DFT results

crystal  space group  case  functional  result  measured
monoclinic In4PN3  Cm  -  r²SCAN  crystallographic density Dx 6.195 g/cm³; average nearest-neighbor distance 2.221 Å; unit-cell edge length a 13.62 Å; cell parameter along the b axis 3.695 Å; unit-cell edge length c 6.392 Å; conventional unit-cell parameter β 117.4 degrees  -
TaInO2  R-3m  -  r²SCAN  crystallographic density Dx 9.285 g/cm³; average nearest-neighbor distance 2.220 Å; unit-cell edge length a 3.007 Å; unit-cell edge length c 22.45 Å; ⟨d⟩ from the Ta site to its 6 NNs 2.115 Å  -
monoclinic NaAsS2  Pm  -  GGA-PBEsol  crystallographic density Dx 3.100 g/cm³; average nearest-neighbor distance 2.386 Å; unit-cell edge length a 4.062 Å; cell parameter along the b axis 3.677 Å; unit-cell edge length c 5.823 Å; conventional unit-cell parameter β 93.68 degrees  NaAsS2 (monoclinic, P21/c): density 2.86 g/cm³ (directly measured density)
orthorhombic Na2Pt3Se4  Fmmm  -  HSE  crystallographic density Dx 7.359 g/cm³; average nearest-neighbor distance 2.628 Å; unit-cell edge length a 6.090 Å; cell parameter along the b axis 11.87 Å; unit-cell edge length c 11.83 Å; ⟨d⟩ from the Na site to its 15 NNs 3.596 Å  -
LT-TiPtGe  -  ε_[001] = +2%, uniaxial  HSE  crystallographic density Dx 9.995 g/cm³; average nearest-neighbor distance 2.573 Å; shortest bond length from Pt to its first coordination sphere 2.573 Å; maximum distance from Pt to its first-shell neighbors 2.573 Å; average Poisson strain -0.735 %  -
Rb3SO4F  P-43m  -  HSE  crystallographic density Dx 3.390 g/cm³; average nearest-neighbor distance 2.078 Å; unit-cell edge length a 5.667 Å; ⟨d⟩ from the Rb site to its 6 NNs 2.898 Å  -
orthorhombic PbSiO4  Cmmm  -  r²SCAN  crystallographic density Dx 7.704 g/cm³; average nearest-neighbor distance 1.852 Å; unit-cell edge length a 6.439 Å; cell parameter along the b axis 6.615 Å; unit-cell edge length c 3.029 Å; ⟨d⟩ from the Pb site to its 6 NNs 2.139 Å  -
Si2S3O  C2  -  r²SCAN  crystallographic density Dx 2.260 g/cm³; average nearest-neighbor distance 1.880 Å; unit-cell edge length a 9.653 Å; cell parameter along the b axis 5.669 Å; unit-cell edge length c 5.226 Å; conventional unit-cell parameter β 120.1 degrees  -
monoclinic LiReCl6  C2/m  -  rVV10  crystallographic density Dx 3.658 g/cm³; average nearest-neighbor distance 2.358 Å; unit-cell edge length a 6.174 Å; cell parameter along the b axis 10.49 Å; unit-cell edge length c 6.083 Å; conventional unit-cell parameter β 110.7 degrees  -
orthorhombic Cd3SeTe2  Immm  -  r²SCAN  crystallographic density Dx 7.034 g/cm³; average nearest-neighbor distance 2.914 Å; unit-cell edge length a 4.179 Å; cell parameter along the b axis 5.974 Å; unit-cell edge length c 12.70 Å; ⟨d⟩ from the Cd site to its 6 NNs 2.981 Å  -
orthorhombic Hf2NbRh6Zn3  Immm  -  GGA-PBEsol  crystallographic density Dx 11.88 g/cm³; average nearest-neighbor distance 2.653 Å; unit-cell edge length a 4.373 Å; cell parameter along the b axis 6.160 Å; unit-cell edge length c 13.11 Å; mean bond length at the Hf site for 8-fold coordination 2.689 Å  -
rhombohedral K3RbBeSb2  R3m  -  r²SCAN  crystallographic density Dx 2.590 g/cm³; average nearest-neighbor distance 3.015 Å; unit-cell edge length a 6.030 Å; unit-cell edge length c 27.81 Å; average Sb-site bond length (first coordination sphere) 2.272 Å  -